Relaxed structures from a DFT study of the recoil ejection of F from the surface of initially bare cubic TaN(100), then modified (added F: 10.4 per nm²)

They can include metastable forms, forms that only their symmetry keeps from distorting, and reference structures, such as a clean host or a free molecule. Many lattices were held, and may come from another functional. Learned potentials proposed many of the starting structures, and made any amorphous part.

A slab (8 F, 32 N and 32 Ta atoms, net moment 3.6 μB), relaxed in r2SCAN with the first 32 atoms held:
72
Lattice="8.7743 0 0 0 8.7743 0 0 0 22.5" pbc="T T F"
N 0 0 2
Ta 2.194 0 2
N 4.387 0 2
Ta 6.581 0 2
Ta 0 2.194 2
N 2.194 2.194 2
Ta 4.387 2.194 2
N 6.581 2.194 2
N 0 4.387 2
Ta 2.194 4.387 2
N 4.387 4.387 2
Ta 6.581 4.387 2
Ta 0 6.581 2
N 2.194 6.581 2
Ta 4.387 6.581 2
N 6.581 6.581 2
Ta 0 0 4.194
N 2.194 0 4.194
Ta 4.387 0 4.194
N 6.581 0 4.194
N 0 2.194 4.194
Ta 2.194 2.194 4.194
N 4.387 2.194 4.194
Ta 6.581 2.194 4.194
Ta 0 4.387 4.194
N 2.194 4.387 4.194
Ta 4.387 4.387 4.194
N 6.581 4.387 4.194
N 0 6.581 4.194
Ta 2.194 6.581 4.194
N 4.387 6.581 4.194
Ta 6.581 6.581 4.194
N 4.259 0.109 6.441
N 2.303 2.065 6.441
Ta 0.135 2.328 6.356
Ta 4.49 2.296 6.375
Ta 6.453 4.26 6.389
N 8.646 4.497 6.441
N 6.69 6.452 6.441
Ta 0.103 6.684 6.375
Ta 4.522 6.715 6.356
Ta 2.066 8.647 6.389
N 8.67 0.126 6.466
N 6.707 2.089 6.466
Ta 2.106 4.299 6.49
N 4.283 4.513 6.466
N 2.32 6.477 6.466
Ta 6.493 8.686 6.49
N 0.003 2.196 8.544
N 6.558 4.364 8.495
N 4.39 6.583 8.544
N 2.17 8.751 8.495
N 4.394 2.2 8.593
N 0.007 6.587 8.593
Ta 4.486 0.001 8.657
Ta 6.561 2.118 8.687
Ta 2.195 2.292 8.656
Ta 0.099 4.388 8.656
Ta 4.312 4.367 8.687
Ta 2.174 6.505 8.687
Ta 6.582 6.679 8.656
Ta 8.699 8.754 8.687
N 6.593 0.011 8.781
N 2.205 4.399 8.781
F 4.319 0 10.521
F 0.054 0.052 10.548
F 2.195 2.125 10.521
F 6.634 2.247 10.548
F 4.441 4.44 10.548
F 8.706 4.388 10.521
F 6.582 6.512 10.521
F 2.246 6.635 10.548
